According to revPBE, ZrMoTi2O8 in C222 has a density of states within about 0.4 eV of the Fermi level of 0.353 states/eV per atom, a spin polarisation near the Fermi level of 76.77 % and a largest spin moment on one atom of 1.242 μB.

According to rev-vdW-DF2, Ga8N5As3 in P3m1 has a density of states within about 0.4 eV of the Fermi level of 0.200 states/eV per atom.

According to DFT-r2SCAN, HfNb5N6 in C2/m (-2.4% strain applied along the [100] axis) has a density of states within about 0.4 eV of the Fermi level of 0.328 states/eV per atom.

At the SCAN level, TiPt7Si8 in Pm shows a density of states within about 0.4 eV of the Fermi level of 0.347 states/eV per atom.